- Zr3Si3N8 (No. 146), V_{N}^{0} (next to 1 Si), 28-atom host supercell: PBEsol net spin moment of the cell 1 μB, largest spin moment on one atom 0.188 μB
- LiInSnO4 (No. 26), V_{In}^{0}, 28-atom host supercell: LAK net spin moment of the cell 3 μB, largest spin moment on one atom 0.544 μB